Calculated properties

orthorhombic ScTi<sub>2</sub>Sn (space group Cmcm) by r²SCAN → compression modulus 93 GPa
Y<sub>2</sub>CdS<sub>4</sub> thiospinel by r2SCAN+rVV10 → compression modulus 70 GPa
monoclinic BaMg<sub>11</sub>Al (space group C2/m) by r²SCAN → compression modulus 37 GPa
monoclinic RaCaNi (space group P2<sub>1</sub>/m) by r2SCAN+rVV10 → compression modulus 16 GPa
Nb5Cu (space group P4/mmm) by r²SCAN → compression modulus 174 GPa
Ba4Nb2WO12 (space group R-3m) by r²SCAN → compression modulus 114 GPa
Li8TaNb7O24 (space group R3) by r²SCAN → compression modulus 119 GPa
orthorhombic Mg<sub>2</sub>Au (space group Pnma) by r²SCAN → compression modulus 63 GPa